Calculated properties

vdW-DF-C09 predicts that CuAu3La2 (Pmm2, orthorhombic) has an electronic DOS in a window of about ±0.2 eV centered on the Fermi energy of 0.689 states/eV per atom.

r2SCAN gives Li2SrGeSe2S2 (Fmm2) a theoretical lowest direct bandgap of 2.145 eV.

LDA gives BaCuSn2Ge (I4mm) an electronic DOS in a window of about ±0.4 eV centered on the Fermi energy of 0.302 states/eV per atom and a max. Γ phonon freq. (computed cell) of 214.4 cm^-1.

r2SCAN gives ZnCdGeSe4 (I-4, tetragonal) (+1.2% uniaxial strain parallel to [100]) a lattice parameter c of 11.72 angstrom, a density of 5.217 g/cm3, an average nearest-neighbor distance ⟨dNN⟩ of 2.436 angstrom, a minimum first-shell coordination distance d_min of Se of 2.383 angstrom, a longest Se bond length in the first coordination shell of 2.644 angstrom and a mean strain normal to the load axis of -0.485 %.

PBEsol gives Al2ZnCuAu2Hf2 (P-4m2, tetragonal) an E_f of -0.37 eV per atom.

PBEsol gives PtPd2Cs2Se4 (Fmmm, orthorhombic) (+0.75% equibiaxial strain in (010)) a lowest zone-center optical phonon frequency (negative if imaginary) of 43.62 cm^-1.

SCAN+rVV10 gives Ru5TaSi4 (P4/mmm, tetragonal) (under 2 GPa pressure) a V/N of 12.7 A^3/atom.

CAM-B3LYP gives Sn3TiO8 (C222, orthorhombic) (remark: doubtful: it includes the strain energy of another functional's geometry) a mixing enthalpy with respect to I41/amd TiO2 and I41/amd SnO2 of 17.39 meV per atom.

PET-OMat-S (machine-learned potential) predicts that Cu8VNb (Cmmm, orthorhombic) (remark: without LO-TO splitting) has a highest Γ-point phonon frequency of 284 cm^-1.

r2SCAN gives InGaZnO4 (R3m) (+2% biaxial strain in the (0001) plane, other dimensions held) a ΔE vs. the undeformed cell of 10.99 meV per atom and a mean in-plane stress σ∥ (positive = tensile) of 7.434 GPa.

PBEsol gives LaPdNi4 (Cmmm) a K0 of 152 GPa.

LDA predicts that HgNaSb (P4/nmm, tetragonal) has a V/N of 25.6 A^3/atom.